Simulation summary

Formula; Space group; Case; Theory; Remark; Result
one extra H2O molecule (intact or dissociated into two OH groups) in amorphous In-Ga-Zn-O (In:Ga:Zn = 5:1:3); -; at a site beside a void where it rests at charge 0 as two hydroxyls, with O bonded to Zn at 2.03 Å, In at 2.22 Å, In at 2.31 Å, and O bonded to In at 2.13 Å, In at 2.16 Å, In at 2.43 Å, Fermi level at the conduction band minimum, against water vapour; DD-PBE0; "a learned potential made the glass; not checked against measurements, and a related check on crystals missed; without dispersion; one site in one model"; formation energy of the defect in the 0 charge state -1.32 eV
amorphous ternary oxide containing gallium and zinc in a mole ratio of 1 to 2; -; "O atom (neighbours Ga at 1.82 Å (which has 3 O), Zn at 1.96 Å (5 O), Zn at 2.04 Å (4 O); 3.03 Å from the defect) at an O vacancy (charge +1; the missing O was bonded to 1 Ga and 2 Zn; nearest metals Zn at 1.4 Å, Ga at 1.8 Å, Zn at 3.0 Å, Zn at 3.3 Å and Ga at 3.4 Å)"; r²SCAN; "a learned potential made the glass; this form is never the stable one in HSE06"; "spin-up minus spin-down s-electron count in the atomic PAW sphere 0.004 electrons; p contribution to the atom's net spin in its projector augmented-wave (PAW) sphere 0.055 electrons"
Al⁺ + NH₃ + 2e⁻ product channel in the electron ionization of gas-phase Al(NH₃); -; -; PBE0-D3(BJ)//ωB97X-D3(BJ); "not checked against measurements; a structure keeps a stray imaginary mode"; thermodynamic threshold energy at 0 K 6.66 eV
an isolated pair of neutral In and Hf atoms; -; lowest electronic state found, classical scattering by the repulsive part of the potential, by centre-of-mass energy; scalar-relativistic PBE0; not checked against measurements; "transport cross section at 100 eV 5.44 Å²; transport cross section at 300 eV 3.47 Å²; transport cross section at 1000 eV 2.00 Å²; transport cross section at 3000 eV 1.13 Å²"
Mo2N; I41/amd; randomly placed Al atoms on Mo sites, 3.1 per 100 lattice sites, or 5% of the Mo sites; PBEsol; "the perfect host distorts too; even the perfect host changes shape in PBEsol, so it may not keep this structure"; "calculated density 9.37 g/cm3; relative volume difference from the pristine crystal with the same number of sites (uncertain by 0.5 percentage points or more) -0.9 %"
clean α-Al₂O₃(0001) surface; -; ordered monolayer of the carboxylic acid C13H10O2 (R-COOH → RCOO* + H*, R = biphenyl-4-yl, H* on a surface anion), areal density 5.11 nm⁻², 2-molecule supercell; rev-vdW-DF2; -; "avg. no. of bonds to substrate 1 per molecule; average length of the bonds between the molecule's oxygen and surface aluminum 1.79 Å"
electron-impact cracking of BCl(OH)₂ gas to BCl(OH)⁺ + OH + 2e⁻; -; -; B2GP-PLYP-D3(BJ)//ωB97X-D3(BJ); not checked against measurements; thermodynamic threshold energy at 0 K 13.25 eV
gaseous SiF3O; -; name: trifluorosiloxy radical; PBE0-D3(BJ)//ωB97X-D3(BJ); -; adiabatic IP 12.58 eV
Si(111), with one H on each top Si atom; -; etch step (*Si)SiH2F + HF(g) + H2O(g) → *SiH + H2O(g) + SiH2F2(g) (HF breaking the last Si-Si back bond, with H2O as the proton's relay), 1.15 nm² cell; HSE06-D3(BJ)//r2SCAN+rVV10 with a ωB97M-V cluster correction; not checked against measurements; "coadsorption energy E_coads of both reactant molecules (negative = bound) -0.73 eV; reaction energy ΔE_r (free reactants → free products) -1.28 eV; reaction energy before product desorption (relative to isolated reactants) -1.72 eV; E(both gaseous products desorbed) − E(both adsorbed) 0.44 eV"
(2×2)-O_hcp/Ru(0001) at θ_O = 0.25; -; "surface Ru atom (bonded to O and 9 Ru, and to O and Ru of the adsorbate; 1.0 Å below the adsorbate-free surface's top heavy atom; one of 2 alike) beside reacted RuO4 (split into O2Ru (on Ru) and 2 × O (on Ru)), surface concentration Γ = 0.99 nm⁻²"; r2SCAN+rVV10; other products may be lower; "bonded Ru–O distance 2.03 Å; d_min(Ru–Ru) 2.67 Å; largest bonded Ru–Ru distance 2.81 Å; interatomic distance of the Ru-O bond (substrate to adsorbate) 2.02 Å; d(Ru–Ru) to the adsorbate 2.58 Å"
neutral Ni atom interacting with a neutral Cu atom in vacuum; -; zero of energy at infinitely separated atoms, lowest electronic state obtained; scalar-relativistic LDA; not checked against measurements; "interaction potential at an internuclear distance of 0.25 Å 8527.2 eV; interaction potential at an internuclear distance of 0.3 Å 5519.2 eV; interaction potential at an internuclear distance of 0.35 Å 3779.8 eV; interaction potential at an internuclear distance of 0.4 Å 2566.1 eV; interaction potential at an internuclear distance of 0.45 Å 1753.0 eV; interaction potential at an internuclear distance of 0.5 Å 1228.2 eV"
dissociation of adsorbed Si₂H₆ into 2 adsorbed SiH₃ on Ir(111) at a Si precoverage of 7.8 nm⁻²; -; slab area 1.03 × 10⁻¹⁴ cm² per cell; harmonic transition-state theory on rev-vdW-DF2; this method missed its lab check on clean surfaces' barriers; "log10 k_fwd (s⁻¹) at 200 °C 3.5; log10 k_fwd (s⁻¹) at 300 °C 4.8; log10 k_fwd (s⁻¹) at 400 °C 5.7; log10 of the backward rate constant in site⁻¹ s⁻¹ at 300 °C and unit coverages -5.8; log10 of the fraction of gas-phase collisions with the surface that lead to reaction at 300 °C -7.2"
Mo((CH3)3CN)2(CH3NCH2)(N(CH3)2) adsorbed on Si-terminated hexagonal MoSi2(10-11); -; -; RPBE//rev-vdW-DF2; the same calculation in rev-vdW-DF2 missed its lab check; E_form using solid Mo and CH₄, NH₃ and H₂ gases as references 13.81 eV
N_O defect in melt-quenched amorphous InGaZnO₄ (quench rate: 270 K/ps); -; O site originally coordinated by three Zn (1.89, 1.95, 2.10 Å) and one In (2.17 Å), E_F at the CBM, referenced to ½N₂ and ½O₂; HISS; "a learned potential made the glass; not checked against measurements, and a related check on crystals missed; a single hole may be bound too weakly; one site in one model"; formation energy of the defect in the 0 charge state 4.69 eV
reaction HMe-amd* → Me-amd* + H* on Al/Ni-terminated NiAl(110); -; HMe-amd: N,N'-dimethylacetamidine, Me-amd: N,N'-dimethylacetamidinate; optB88-vdW//rev-vdW-DF2; the same calculation in rev-vdW-DF2 missed its lab check; "activation energy from the adsorbed reactant 0.52 eV; apparent activation barrier, referenced to the gas-phase reactant -0.86 eV"
the gas-phase ion-pair formation e⁻ + NHiPr → NiPr⁺ (rearranged) + H⁻ + e⁻; -; parent molecule: isopropylaminyl radical; B2GP-PLYP-D3(BJ)//ωB97X-D3(BJ); not checked against measurements; thermodynamic threshold energy at 0 K 9.45 eV